DFT results

MnSO3 [#148] | r2SCAN+U | shortest S–O distance 1.54 Å | shortest Mn–O distance 2.15 Å
CaFe2O4-type Y2SrO4, Sr 3d5/2 level | HSE06 hybrid DFT | core-level-to-VBM binding energy difference 129.61 eV
YCrB4 (yttrium chromium boride) [#55], Cr 2p level, reference: chromium, in space group 229 | r2SCAN meta-GGA | binding energy below the Fermi energy 574.23 eV | XPS binding energy shift -0.03 eV | initial-state component of the XPS chemical shift -0.28 eV | BE shift due to core-hole screening 0.25 eV
Ba3In2As4 (barium indium arsenide) [#12], at a temperature of 300 K | r2SCAN+rVV10 | 50% thermal conductivity accumulation frequency 38 cm^-1 | 90% thermal conductivity accumulation frequency 93 cm^-1
Ba2SrBi2 intermetallic [#164], at a temperature of 300 K | r2SCAN+rVV10 | κL along a 0.84 W m⁻¹ K⁻¹ | κL,b 0.84 W m⁻¹ K⁻¹ | lattice thermal conductivity along the c axis 1.1 W m⁻¹ K⁻¹
Ca3TeO6 [#148] | r2SCAN meta-GGA | Ca RMS displacement per axis at 0 K 0.045 Å | Te RMS displacement per axis at 0 K 0.029 Å | O RMS displacement per axis at 0 K 0.056 Å
CuCdF4 (copper cadmium fluoride) [#140] | r2SCAN meta-GGA | specific heat at constant volume at 298 K 0.514 kJ/(kg K)
MgBaAsF [#129], at a temperature of 600 K | r2SCAN meta-GGA | κL along a 3.1 W m⁻¹ K⁻¹ | κL,b 3.1 W m⁻¹ K⁻¹ | lattice thermal conductivity along the c axis 1.3 W m⁻¹ K⁻¹